Computed values

1. Pt4CuAl (Cmmm), (010) surface: PBEsol work function 5.57 eV
2. (001)-oriented Cs₂Pt₃Ge₃ surface (Cmcm): r2SCAN work function 2.22 eV
3. (101)-oriented LiTiTa₃N₅ surface (C2): r2SCAN work function 4.43 eV
4. (0001)-oriented CoNi surface (R-3m): r2SCAN work function 4.78 eV
5. (001)-oriented Li₂Co₃Al₄ surface (I4/mmm): r2SCAN work function 3.07 eV
6. (112)-oriented Cu₆InGe surface (P4/mmm): r2SCAN work function 4.72 eV
7. (101)-oriented NbCuAlSi surface (Pmmm): r2SCAN work function 4.32 eV
8. (201)-oriented Hf₂ReIr surface (P4/mmm): r2SCAN work function 3.83 eV
9. (210)-oriented Ba₂PdGeO₆ surface (Fm-3m): r2SCAN+rVV10 work function 4.92 eV
10. (20-21)-oriented BaCo₂Al₉ surface (P6/mmm), no spin: r2SCAN work function 4.07 eV
11. (110)-oriented VMnP surface (P4/nmm): r2SCAN+rVV10 work function 4.23 eV
12. (12-32)-oriented Ti₂CoAl₃ surface (R-3m): r2SCAN work function 4.12 eV
13. (211)-oriented NbNi₈ surface (I4/mmm): PBEsol work function 4.65 eV
14. CuCr₂O₄ (copper(II) chromite) (I4₁/amd), (001) facet: r2SCAN+U work function 4.94 eV
15. (011)-oriented CaTaO₃ surface (Pnma): r2SCAN work function 2.42 eV
16. Mg2Zn (P-3), (0001) surface: r2SCAN work function 3.85 eV
17. (100)-oriented FeCoSi surface (Pnma): r2SCAN work function 4.41 eV
18. (111)-oriented Pd₂AuTl surface (P4/mmm): r2SCAN work function 4.63 eV
19. Na3Ti14N18 (C2/m), (102) surface: r2SCAN work function 3.00 eV
20. (20-25)-oriented Hf₂W₃Al surface (R-3m): r2SCAN work function 3.94 eV
21. Sc2NiGe6 (Cmmm), (151) surface, no spin: r2SCAN work function 4.40 eV
22. (311)-oriented cubic Laves phase lanthanum dialuminide surface (Fd-3m): r2SCAN work function 3.22 eV
23. (001)-oriented PtCd surface (Pmma): r2SCAN work function 4.56 eV
24. NaZr2Nb2Ge2O (P4/nmm), (001) surface: r2SCAN work function 1.59 eV
25. HfMnAs2 (P-3m1), (01-11) surface: r2SCAN work function 4.15 eV
26. (151)-oriented ScGaGe surface (Cmcm): r2SCAN work function 4.05 eV
27. VB₂ (vanadium diboride) (I4₁/amd), (112) facet: r2SCAN work function 4.66 eV [measured: VB2 (P6/mmm): work function = 3.88 eV]
28. (100)-oriented AcTe surface (Fm-3m): r2SCAN+rVV10 work function 2.60 eV
29. (331)-oriented IrSi₂ surface (Fm-3m): r2SCAN work function 4.94 eV
30. (100)-oriented Co₂₄Al₅ surface (I-43m): r2SCAN work function 4.58 eV
31. (001)-oriented Ni₃In₂Al₂ surface (I4/mmm), no spin: r2SCAN work function 4.56 eV
32. (001)-oriented HfRuTe₄ surface (Pnma): r2SCAN+rVV10 work function 4.84 eV